At the DFT-PBE level, Cs₂TlCuF₆ (Fm-3m, cubic) shows a volume of 19.2 Å³/atom. At the DFT-r2SCAN level, Li₃P₇ (R3c, rhombohedral) shows a crystal density of 1.68 g cm⁻³, an energy relative to competing phases of 43 meV per atom and a cohesive energy per atom of 3.24 eV atom⁻¹. At the r²SCAN+rVV10 level, Zn₃Se₃·8H₂O (P2₁, monoclinic) shows a volume of 10.6 Å³/atom. At the r²SCAN+rVV10 level, RbCeTe₂ (R-3m, rhombohedral) shows a shear modulus of 16.5 GPa and a Young's modulus (Y) of 42 GPa.